{"compound": "FeB-type TiSi(010) surface", "space_group": "Pnma", "system": "7.2 Å film", "method": "WC", "E_vac − EF [eV]": 3.8}
{"compound": "LiI (lithium iodide)", "space_group": "Fm-3m", "system": "(110) surface, 12.8 Å film", "method": "PET-OMAD-S (machine-learned potential)", "surface formation energy [J/m²]": 0.2}